We ran rev-vdW-DF2//r2SCAN+rVV10 on the reaction C4H3S* + H2 → thiophene + H* at a full inhibitor layer of thiophene (bound by thiophene → C4H3S* + ½ H2; 3.9 per nm²) on bare (100) face of TiN (A = 1.78 nm² per cell) (remark: r2SCAN+rVV10 missed its lab check on layers' densities and losses; other bonds change too) and found that its net reaction energy with reactants and products at infinite separation is 0.70 eV and its gaseous product desorption energy is 0.86 eV.
We ran rev-vdW-DF2//r2SCAN+rVV10 on the reaction C3H4F3S* + H* → CF3C2H4SH at a full inhibitor layer of CF3C2H4SH (bound by CF3C2H4SH + OH* → C3H4SF3* + H2O; 3.3 per nm²) on a-HfO<sub>2</sub> with an OH site density of 6.7 sites/nm² (A = 1.19 nm² per cell) (remark: r2SCAN+rVV10 missed its lab check on layers' densities and losses; one patch of a glass that a learned potential made) and found that its ΔE<sub>rxn</sub> to the adsorbed products is 0.93 eV, its reaction energy after desorption of the gaseous product is 2.23 eV and its gaseous product desorption energy is 1.30 eV.